Simulation summary

BaSrTi2O6 (BST50) (#44) by BLYP → electron effective mass 0.87 electron masses
LuVS4 (#141), -3% uniaxial strain along [110], other dimensions held by RPBE → electron effective mass 0.52 electron masses
CsAgO (#63) by rSCAN → electron effective mass 0.87 electron masses
Rb2S3 (rubidium trisulfide) (#36), on the lattice of Cs2S3 by PBE → electron effective mass 0.68 electron masses
Y6InAlN8 (#12) by LDA (remark: doubtful) → electron effective mass 0.29 electron masses
Ba2CdO3 (C2/c), on the lattice of Ba2ZnO3 by PBEsol → electron effective mass 0.45 electron masses
La2AsF2Cl (#99) by PBE → electron effective mass 0.25 electron masses
ordered CdS0.125Se0.875 (#6), +6.75% shear strain between [100] and [001] by PBE → electron effective mass 0.08 electron masses
ordered Ga0.625Al0.375N (#8) by GLLB-SC → electron effective mass 0.24 electron masses
Ga2AlP3 (#186) by PBEsol → electron effective mass 0.33 electron masses
Sc5In2N7 (#139) by PBE (remark: doubtful: the gap is so narrow that the bands may be inverted) → electron effective mass 0.25 electron masses
Ca5CdO6 (#8), -1.5% uniaxial strain along [100] by PBEsol → electron effective mass 0.42 electron masses
LiTaO3 (lithium tantalate) (#127) by r²SCAN → electron effective mass 0.47 electron masses
TiO2 (I41/amd), on the lattice of HfO2 by vdW-DF → electron effective mass 0.81 electron masses; vs experiment: unstrained TiO2 (anatase, I41/amd): electron mass = 1 m_e (approximate)
β-zinc pyrovanadate (#12), at 12 GPa by PBE → electron effective mass 1.35 electron masses
NaI (Fm-3m) by PBE → electron effective mass 0.27 electron masses